First-principles data

* non-crystalline InGaZnO₄, O atom (neighbours Zn at 1.97 Å (which has 5 O), Zn at 2.00 Å (4 O), In at 2.12 Å (5 O), Ga at 2.18 Å (5 O); 3.47 Å from the defect) at an O vacancy (charge +1; the missing O was bonded to 2 In, 1 Ga and 1 Zn; nearest metals Zn at 2.2 Å, In at 2.3 Å, In at 2.3 Å, Ga at 2.5 Å and Zn at 3.3 Å): HSE06 on r2SCAN geometries (remark: a learned potential made the glass; the structure isn't a minimum in HSE06; it may ionize in a larger cell; this form is never the stable one in HSE06) s-like net spin within the atom's PAW radius 0.007 electrons, p spin population ρp inside the atom's PAW sphere 0.054 electrons